Calculated properties

Within r2SCAN meta-GGA, the (331) surface of YZr2Sn [Fm-3m] (remark: perhaps lowered by a distortion) is found to have a surface energy of 0.96 J/m2.

a (010)-oriented triclinic LiPbP₃O₉ surface [P1̄] was studied in r2SCAN+rVV10, where its surface energy equals 0.49 J/m2.

The (21-34) surface of La3BiS6 [R-3] was studied in r2SCAN+rVV10, where its surface energy equals 0.68 J/m2.

Within r2SCAN meta-GGA, the (20-25) surface of Fe6Co [R-3m] is found to have a surface energy of 2.78 J/m2.

a (015)-oriented orthorhombic MoMn₂B₄ surface [Immm] was studied in r2SCAN meta-GGA, where its surface energy equals 2.25 J/m2.

a (210)-oriented beta-Mn-type Mo₃Al₂C surface was studied in r2SCAN meta-GGA, where its surface energy equals 2.42 J/m2.

The (11-3) surface of Ca2AlTaO6 [P21/c] was studied in r2SCAN meta-GGA, where its surface energy equals 1.60 J/m2.

The (11-2) surface of Zr2RuGa3 [Cm] was studied in r2SCAN meta-GGA, where its surface energy equals 1.41 J/m2.

a (111)-oriented thiospinel MnCr₂S₄ surface was studied in r2SCAN meta-GGA, where its surface energy equals 1.01 J/m2.

a (112̄1)-oriented trigonal MgZn₄Te₅ surface [P3m1] was studied in r2SCAN meta-GGA, where its surface energy equals 0.33 J/m2.

Within r2SCAN meta-GGA, the (110) surface of Ti2Ge3 [Cmce] is found to have a surface energy of 1.28 J/m2.

a (112̄1)-oriented hexagonal BaRh₃Ga₂ surface [P6/mmm] was studied in r2SCAN meta-GGA, where its surface energy equals 1.34 J/m2.